Computed values

When RuNiAl2 in #123 is calculated with PBEsol, the cell volume per atom is 12.5 Å^3/atom.
When CAuClSe in #63 (-1% isotropic strain within the (010) plane) is calculated with r²SCAN+D3(BJ), the cell volume per atom is 25.9 Å^3/atom.